Q: What does r²SCAN give for CmTaO$_{4}$ in C2/c, #15?
A: The electron effective mass m$_{n}$* (density of states) is 3.6 m_0, the effective conduction band density of states (300 K) is 1.7e+20 cm^-3, the spacing of the two lowest conduction bands in the spin channel of the CBM is 0.02 eV, the hole mass is 20 m_0, the hole DOS mass m$_{dh}$ is 16 m_0 and the 300 K effective density of valence-band states N$_{V}$ is 1.6e+21 cm^-3.

Q: What does r²SCAN give for Ga2 Mn1 Zr6 in P-62m, #189?
A: The V$_{zz}$ at the Mn nucleus is 4.57 ×10²¹ V/m², the η$_{Q}$(Mn) is 0.14, the absolute value of eQV_zz/h at the manganese nucleus is 36.5 MHz, the highest NQR transition frequency for Mn is 10.9 MHz, the V$_{zz}$ at the Ga nucleus is 8.66 ×10²¹ V/m² and the η$_{Q}$(Ga) is 0.01.

Q: What does r2SCAN+rVV10 give for Bi1 F6 O2 in P-1, #2?
A: The G is 10.1 GPa, the Young's modulus is 25.9 GPa, the Poisson ratio is 0.28, the crystal density is 4.86 g/cm³, the incompressibility K is 18.9 GPa and the A$_{U}$ is 1.6.

Task: estimate the r2SCAN+U result for Co2 F8 Pb1 Zn1 in P2/m, #10.
Answer: energy above hull (E$_{hull}$) 75 meV/atom, crystal density 5.59 g/cm³ and E$_{form}$ (SOC) -2.372 eV per atom

Q: What does r²SCAN give for cadmium disulfate (CdS$_{2}$O$_{7}$) in P2$_{1}$/c, #14?
A: The V$_{zz}$ at the Cd nucleus is 1.24 ×10²¹ V/m² and the η$_{Q}$(Cd) is 0.93.

Task: estimate the r2SCAN+rVV10 result for Tl2PbZrS4 in C2/c.
Answer: G 25.5 GPa, Young's modulus 65.2 GPa, Poisson ratio 0.28, crystal density 6.83 g/cm³, incompressibility K 48.4 GPa and A$_{U}$ 1.1

Task: estimate the r²SCAN result for Pd1 Ru2 Ti3 in P4/mmm, #123.
Answer: ρλ figure of merit along the worst transport axis 11.3 ×10⁻¹⁶ Ω m²

Task: estimate the r2SCAN+rVV10 result for Mn1 S1 Te1 in P3m1, #156.
Answer: formation energy per atom -0.58 eV per atom

Task: estimate the HSE06 result for Ge1 Hf1 Se3 in Pnma, #62.
Answer: computed smallest valence-to-conduction band separation at the same k-point 1.32 eV, computed band-gap energy (incl. SOC) 1.27 eV and computed smallest same-k valence-to-conduction gap with SOC 1.29 eV

Q: What does r²SCAN give for Ga1 In1 S2 in I4/mcm, #140?
A: The average volume per atom is 23.0 Å3/atom.

Task: estimate the r2SCAN+U shifted to the HSE06 gap result for Li2MnIrO6 in C2.
Answer: index of refraction for a-polarized light (589 nm) 2.87, refractive index along c* at a wavelength of 589 nm 2.97 and index of refraction for b-polarized light (589 nm) 3.03

Q: What does r2SCAN+rVV10 give for Cu1 Ga1 Se1 Te1 in I2$_{1}$2$_{1}$2$_{1}$, #24?
A: The B/G is 2.18, the P-wave velocity V$_{P}$ is 4.21 km/s, the shear-wave speed c$_{s}$ is 2.25 km/s, the v$_{m}$ is 2.51 km/s, the θ$_{Debye}$ is 258 K and the lower limit of lattice thermal conductivity is 0.58 W/(m·K).